Calculated properties

| Formula | Case | Method | Remark | Gibbs free energy barrier at 25 °C (largest rise from the reactants or any preceding minimum) [kJ/mol] | Common logarithm of the transition-state theory (TST) rate per bond per second in 1 molar etchant at 25 °C | log10 k_Eyring (second order, per bond, k in L mol⁻¹ s⁻¹, dilute limit, 25 °C) |
|---|---|---|---|---|---|---|
| H3O⁺-promoted hydrolysis of the Si–F bond of Si(OH)3-F in aqueous acid | 6 further explicit waters, etchant at 1 mol/L, associative path | ωB97M-V/SMD//B3LYP-D4 | this method missed its lab check; probably too high, as the hydronium must stay beside the bond | 77.0 | -0.7 | -0.7 |